DFT results

Q: What does r²SCAN+D3(BJ)-ATM give for KLuO2 (11-20) (#166) (5.0 Å film)?
A: The γ_surf is 1.59 J/m2.